Computed values

crystal & system & theory & remark & electrostatic potential step ΔV at path length s = 5.06 Å (upper minus lower vacuum) [V] \\
\hline
one-layer AlInSe2Te sheet isostructural with α-In2Se3, atomic layers Se-Al-Te-In-Se counted from the bottom & polar form: 4-fold metal down, uniform switching, fixed cell, starting 4-fold down and 6-fold up, s = path length over all atoms & r²SCAN+rVV10 & not checked against measurements & 1.29 \\